First-principles data

| compound | case | functional | remark | r(Ga_attacked–O_leaving) [Å] | d(Ga–S) between the attacked atom and the S from the molecule [Å] | S–H distance (S from the molecule, H the transferred atom) [Å] | separation between the departing oxygen and the hydrogen being transferred [Å] |
|---|---|---|---|---|---|---|---|
| amorphous phase of Ga2O3 | reaction Ga-O + H2S → Ga-SH + H-O of one molecule with one Ga-O bond, product structure from scission of a representative 1.85 Å bond in a 126° Ga–O–Ga bridge, target Ga originally bound to 5 O, departing O to 2 Ga | r²SCAN+rVV10 | a learned potential made the glass; other bonds change too; the attacked bond doesn't fully break | 1.95 | 2.54 | 3.54 | 1.03 |